[r2SCAN+rVV10] hydroxylated (001)-oriented monoclinic HfO2 surface with 7.6 × 10¹⁴ bridging OH/cm², band of the antisymmetric Hf-O stretch of O bonded to three Hf (mixed with the Hf-O stretch of O bonded to two Hf; the 3rd highest in wavenumber of 3 such; one mode per cell) at the reacting site after the step O-H* + (O)2HfCl2* → (O)3HfCl* + HCl (earlier: HfCl4 binds at O-H and loses Cl as HCl, then the grafted group loses Cl as HCl to another O-H; one surface proton had also moved), in-plane cell area of 1.1 nm² (remark: not checked against measurements; the product may have lower forms): I_IR per cell (E ⊥ surface) = 0.0 km/mol